Calculated properties

r2SCAN meta-GGA predicts that Na2MgThS4 in No. 10 has an electron DOS effective mass of 1.4 m_0, an effective density of states in the conduction band at 300 K of 4e+19 cm⁻³, an energy distance from the lowest conduction band to the next of 0.97 eV, a hole effective mass m_p* of 1.6 m_0, a m*_DOS,h of 2.8 m_0 and a 300 K effective density of valence-band states N_V of 1.2e+20 cm⁻³.
r²SCAN+rVV10 gives AgAuH2F8 in No. 12 an electron DOS effective mass of 5.6 m_0, an effective density of states in the conduction band at 300 K of 3.4e+20 cm⁻³, an energy distance from the lowest conduction band to the next of 0.28 eV, a hole effective mass m_p* of 16 m_0, a m*_DOS,h of 16 m_0 and a 300 K effective density of valence-band states N_V of 1.7e+21 cm⁻³.